hexagonal NbC (niobium carbide) (P6$_{3}$/mmc), (11-20) face, 7.8 Å film
functional: r²SCAN
work function Φ: 3.66 eV
expt.: NbC (Fm-3m): work function = 3.8 eV

CoCu2 (Fm-3m)
functional: GGA-PBEsol
net magnetization: 0.58 Bohr magnetons per atom

rhombohedral ordered Ta$_{0.5}$Nb$_{0.5}$C (R-3m)
functional: r²SCAN
formation enthalpy: -0.72 eV atom⁻¹

cubic Hg$_{2}$MnReO$_{6}$ (mercury manganese rhenium oxide) (Fm-3m)
functional: SevenNet-0 (machine-learned potential)
remark: not the ground state
G$_{VRH}$: 7.62 GPa
Hill-averaged Young's modulus: 22.35 GPa
highest Gamma-point phonon wavenumber of the calculated cell: 780.1 cm^-1
Hill-averaged Poisson ratio: 0.466

SnGe (R-3m), (11-20) surface, 8.5 Å film, hydrogen-capped
functional: GGA-PBE
EA: 3.69 eV

AgPAsI (Pmm2), (110) surface, 8.2 Å film
functional: GGA-PBEsol
surface energy per unit area: 0.08 J/m^2

Mo (Im-3m), (001) surface, 4.7 Å film
functional: GGA-PBE
surface energy per unit area: 3.44 J/m^2
expt.: Mo (Im-3m): mean surface energy = 1.96 J/m² (solid at melting point)

cubic NiSi$_{2}$ (nickel disilicide) (Fm-3m), (110) face, 7.6 Å film
functional: GGA-PBE
work function Φ: 4.49 eV
expt.: NiSi2 (Fm-3m): work function = 5.03 eV

WMoS4 (R3m), neutral S-on-W antisite, 24-atom cell
functional: LDA
remark: doubtful
total spin moment per cell: 0.345 μB
highest spin moment of any atom: 0.049 μB

wurtzite zinc oxide, N$_{O}$ center, 25% N
functional: PBE+D3
remark: doubtful
total spin moment per cell: 0.195 μB
highest spin moment of any atom: 0.055 μB

orthorhombic Sr$_{2}$PdO$_{3}$ (strontium palladium oxide) (Immm), (010) face, 7.9 Å film
functional: LDA
remark: doubtful: the gap is so narrow that the bands may be crossed or inverted
calculated VBM–CBM gap: 0.02 eV

hexagonal intermetallic Li$_{6}$PtPb$_{2}$ (P-62m), Ge$_{Pb}$ center, 1 in 6
functional: LDA
remark: doubtful
density of states within about 0.4 eV of the Fermi energy: 0.253 states/eV per atom